Simulation summary

YGa6Al intermetallic in P4/mmm, #123 by DFT (r2SCAN) => N_4d(E_F) of Y in states/(eV·Y atom) 0.60, N_4s(E_F) of Ga in states/(eV·Ga atom) 0.080, N_4p(E_F) of Ga in states/(eV·Ga atom) 0.25, N_3p(E_F) of Al in states/(eV·Al atom) 0.15
Ag4Zn15Al intermetallic in P4/mmm, #123 by DFT (r2SCAN) => N_4d(E_F) of Ag in states/(eV·Ag atom) 0.053, N_3d(E_F) of Zn in states/(eV·Zn atom) 0.009, N_3p(E_F) of Al in states/(eV·Al atom) 0.32
MnPt5Zn2 intermetallic in I4/mmm, #139 by DFT (r2SCAN) => N_3d(E_F) of Mn in states/(eV·Mn atom) 0.18, N_5d(E_F) of Pt in states/(eV·Pt atom) 0.68, N_3d(E_F) of Zn in states/(eV·Zn atom) 0.017
Tl5UTe4 (thallium uranium telluride) in C2/m, #12 by r2SCAN+rVV10 => N_6s(E_F) of Tl in states/(eV·Tl atom) 0.010, N_6p(E_F) of Tl in states/(eV·Tl atom) 0.15, N_6d(E_F) of U in states/(eV·U atom) 0.080, N_5f(E_F) of U in states/(eV·U atom) 0.64, N_5s(E_F) of Te in states/(eV·Te atom) 0.017, N_5p(E_F) of Te in states/(eV·Te atom) 0.056
Nb2RuAl3 intermetallic in P6_3/mmc, #194 by DFT (r2SCAN) => N_4d(E_F) of Nb in states/(eV·Nb atom) 1.06, N_4d(E_F) of Ru in states/(eV·Ru atom) 0.93, N_3p(E_F) of Al in states/(eV·Al atom) 0.19
La2RuAgGa intermetallic in P2_1/m, #11 by DFT (r2SCAN) => N_5d(E_F) of La in states/(eV·La atom) 0.63, N_4f(E_F) of La in states/(eV·La atom) 0.082, N_4d(E_F) of Ru in states/(eV·Ru atom) 0.43, N_4d(E_F) of Ag in states/(eV·Ag atom) 0.043, N_4s(E_F) of Ga in states/(eV·Ga atom) 0.044, N_4p(E_F) of Ga in states/(eV·Ga atom) 0.53
PdNb4S8 (palladium niobium sulfide) in P6_3/mmc, #194 by DFT (r2SCAN) => N_4d(E_F) of Pd in states/(eV·Pd atom) 1.41, N_4d(E_F) of Nb in states/(eV·Nb atom) 0.97, N_3p(E_F) of S in states/(eV·S atom) 0.32
Mo2Pd5Pt5 intermetallic in C2/m, #12 by DFT (r2SCAN) => N_4d(E_F) of Mo in states/(eV·Mo atom) 1.62, N_4d(E_F) of Pd in states/(eV·Pd atom) 0.52, N_5d(E_F) of Pt in states/(eV·Pt atom) 0.58